DFT results

| Formula | System | Theory | Remark | (-3/-4) charge transition level above the VBM of monoclinic HfO2 [eV] |
|---|---|---|---|---|
| complex of one oxygen vacancy and 2 hydrogen atoms near the m-HfO2(001)/a-SiO2 interface | at a depth of 5.9 Å in monoclinic HfO2 from interface 1 | HSE06 | one site in one model; a metastable level; an unsure charge correction; its depth differs with its charge; this method missed its lab check | 5.59 |